Computed values

At the v2-sregTM level, a (101) slab of CuInSn (roughly 11 Å in thickness, a {111} face of the cubic parent, outermost indium substituted with palladium) shows a calculated VBM–CBM gap of 0.00 eV.